hexagonal Zr<sub>2</sub>CoGa<sub>3</sub> intermetallic (space group P6<sub>3</sub>/mmc); r²SCAN; ħω_p (intraband, unscreened): 2.63 eV; energy of the lowest plasmon mode: 16.62 eV; solar absorptance α<sub>s</sub> (opaque): 47 %; luminous transmittance of a 10 nm thick film: 24 %; hyperbolic bandwidth: 0.00 eV; average interband ε₂ between 800 and 2500 nm: 37
rhombohedral RhTi<sub>3</sub>Te<sub>6</sub> (rhodium titanium telluride) (space group R-3); r²SCAN; ħω_p (intraband, unscreened): 2.36 eV; lowest principal unscreened plasma frequency: 2.22 eV; energy of the lowest plasmon mode: 18.18 eV; solar absorptance α<sub>s</sub> (opaque): 52 %; luminous transmittance of a 10 nm thick film: 34 %; hyperbolic bandwidth: 0.00 eV
tetragonal Co<sub>2</sub>NiZn intermetallic (space group P4mm); r²SCAN; ħω_p (intraband, unscreened): 4.53 eV; lowest principal unscreened plasma frequency: 2.97 eV; energy of the lowest plasmon mode: 12.25 eV; localised surface plasmon Q factor (−ε<sub>1</sub>/ε<sub>2</sub>) for 633 nm light: 0.56; solar absorptance α<sub>s</sub> (opaque): 30 %; luminous transmittance of a 10 nm thick film: 21 %
rhombohedral Ca<sub>3</sub>Pt<sub>7</sub>Zn<sub>2</sub> intermetallic (space group R-3m); r²SCAN; ħω_p (intraband, unscreened): 3.21 eV; lowest principal unscreened plasma frequency: 2.34 eV; energy of the lowest plasmon mode: 11.62 eV; localised surface plasmon Q factor (−ε<sub>1</sub>/ε<sub>2</sub>) for 633 nm light: 0.26; solar absorptance α<sub>s</sub> (opaque): 38 %; luminous transmittance of a 10 nm thick film: 23 %
CaRh2Sb2 (space group C2/m); r²SCAN; ħω_p (intraband, unscreened): 3.94 eV; lowest principal unscreened plasma frequency: 3.25 eV; energy of the lowest plasmon mode: 13.79 eV; solar absorptance α<sub>s</sub> (opaque): 50 %; luminous transmittance of a 10 nm thick film: 30 %; hyperbolic bandwidth: 0.00 eV
LaYAl (space group I4mm); r²SCAN; ħω_p (intraband, unscreened): 3.06 eV; lowest principal unscreened plasma frequency: 2.44 eV; energy of the lowest plasmon mode: 11.69 eV; localised surface plasmon Q factor (−ε<sub>1</sub>/ε<sub>2</sub>) for 633 nm light: 0.36; solar absorptance α<sub>s</sub> (opaque): 39 %; luminous transmittance of a 10 nm thick film: 28 %
tetragonal GeBSe<sub>4</sub> (space group I4<sub>1</sub>/a); r2SCAN+rVV10; ħω_p (intraband, unscreened): 3.14 eV; lowest principal unscreened plasma frequency: 0.25 eV; energy of the lowest plasmon mode: 1.42 eV; width Δ(ħω) of the transparency band above the plasmon: 0.08 eV; solar absorptance α<sub>s</sub> (opaque): 69 %; luminous transmittance of a 10 nm thick film: 80 %
tetragonal Sc<sub>5</sub>Ag<sub>4</sub>Ga intermetallic (space group P4/mmm); r²SCAN; ħω_p (intraband, unscreened): 4.17 eV; lowest principal unscreened plasma frequency: 3.22 eV; energy of the lowest plasmon mode: 11.58 eV; localised surface plasmon Q factor (−ε<sub>1</sub>/ε<sub>2</sub>) for 633 nm light: 0.26; solar absorptance α<sub>s</sub> (opaque): 44 %; luminous transmittance of a 10 nm thick film: 42 %